Simulation summary

r2SCAN+rVV10 gives BeZnTe2 (space group #26) a formation energy of -0.48 eV/atom.
r2SCAN+rVV10 gives Sn3SrS4 (space group #146) a formation energy of -0.99 eV/atom.
r2SCAN+rVV10 predicts that TaNaTe2 (space group #11) has a formation energy of -0.64 eV/atom.
DFT-r2SCAN predicts that In4Ir4Sc (space group #166) has a formation energy of -0.44 eV/atom.
r2SCAN+rVV10 gives Rh3Te8 (space group #148) a formation energy of -0.41 eV/atom.
DFT-r2SCAN predicts that LiGe2N3 (space group #12) has a formation energy of -0.12 eV/atom.
r2SCAN+rVV10 gives SnTa3KSb4 (space group #191) a formation energy of -0.23 eV/atom.
DFT-r2SCAN predicts that PdCuO2 (space group #47) has a formation energy of -0.66 eV/atom.
DFT-r2SCAN predicts that CuAlS2 (copper aluminum disulfide) (space group #26) has a formation energy of -0.96 eV/atom.
vdW-DF3-opt2 predicts that NaAs4O6Cl (space group R3m) has a formation energy of -1.38 eV/atom.
DFT-r2SCAN predicts that CoY2 (space group #140) has a formation energy of 0.01 eV/atom.
DFT-r2SCAN gives maricite-type VMgAgO4 a formation energy of -2.23 eV/atom.
DFT-r2SCAN predicts that Al3OsU2 (space group #194) has a formation energy of -0.40 eV/atom.
Experimentally, Mn7SiO12 (I41/acd) has a formation enthalpy of -4260 kJ/mol (braunite, 298.15 K). r2SCAN+U gives braunite Mn7SiO12 a formation energy of -2.23 eV/atom.
DFT-r2SCAN gives GaPbF7 (space group #74) a formation energy of -2.40 eV/atom.
r2SCAN+rVV10 predicts that ScNaSe2 (space group #166) has a formation energy of -1.85 eV/atom.